First-principles data

Ti2Ga (space group P6_3/mmc) was studied in r²SCAN (remark: without LO-TO splitting), where its top zone-centre optical mode equals 305 cm^-1.